compound; symmetry; case; theory; remark; result
ferroelectric LiTaO3; R3c, No. 161; lithium-site bismuth; DD-RSH-CAM; spin-orbit coupling matters here, and is left out; "(+4/+2) thermodynamic transition level above the valence band edge 2.61 eV; (+4/+2) thermodynamic transition level below the conduction band edge 3.93 eV"
Si dangling bond (backed by one Ge, one O and one Si) near the interface of HfO2/SiO2 on Si0.5Ge0.5(001) strained to Si; -; 0.7 Å into the Si0.5Ge0.5 from interface 1, the upper (001) face of Si0.5Ge0.5 against SiO2, total charge 0, reaction: among the atoms of Si• + H2S, a step that breaks Ge-Si, Hf-S and S-H and forms Si-H and Si-S; LC-ωPBE; "one path at one site in one model; a more direct path may be much lower; not checked against measurements"; "Ea (forward) 2.04 eV; reverse activation energy 1.68 eV"
gaseous Mo(N(CH3)2)3(SiHCl2); -; -; ωB97M-V//ωB97X-D3(BJ); -; 2S + 1 of the lowest-energy spin state 1
hydroxylated α-quartz SiO2(0001) (9.7 geminal silanols/nm²); -; "etch step (*O)SiF3 + HCl(g) + H2O(g) → *OH + H2O(g) + SiClF3(g) (HCl breaking the last Si-O back bond, with H2O as the proton's relay; once the site has reacted with 1 HF), supercell cross-section 1.44 nm²"; r2SCAN+rVV10; a proton is already shared or passed in the adsorbed state; "barrier ZPE correction (referenced to the adsorbed initial state) 0.02 eV; ZPE correction to the coadsorption energy of both molecules before reaction 0.23 eV"
wurtzite AlN with Mg on 8.33% of the cation sites and Ti on 8.33% of the cation sites; -; (0001) film at +3% biaxial strain, one quasi-random Al40Mg4Ti4N48 cell, uniform polarization reversal through the layered hexagonal structure; r2SCAN+rVV10; -; "mean anion displacement between the two polarization states, relative to the cations 1.004 Å; effective charge of an anion over its travel -3.09 e"
Ni; -; vacancy-palladium pair (V_Ni–Pd_Ni), in the energetically most favorable arrangement on its migration route; PBEsol; "a rival form or path lies close; the same calculation in RPBE missed its lab check"; defect relaxation volume 0.9 Å^3
monoclinic Ga2O3; -; vacancy-sulfur pair (V_O–S_O), charge +1, spin 1/2, on the O site with 3 Ga at a mean 1.91 Å and the O site with 3 Ga at a mean 1.91 Å, about C1 symmetry, nucleus: O with 3 Ga at 1.84 to 1.95 Å, 1.86 Å from the atom with the most spin; HSE06; this charge is never the stable one; "¹⁷O HFC principal value Aii (lowest in magnitude) -45.9 MHz; intermediate-magnitude principal value of the ¹⁷O hyperfine tensor -46.5 MHz; ¹⁷O HFC principal value Aii (greatest in magnitude) -78.9 MHz; A_iso^core(¹⁷O) 8.08 MHz"
rhombohedral Bi2Se3; R-3m, No. 166; selenium-site carbon, 6c site, 3-fold coordinated by bismuth, average site–Bi distance 2.85 Å; r2SCAN+rVV10; this charge state isn't settled; m_loc(C), q = -1, PAW-sphere projection 0.41 Bohr magnetons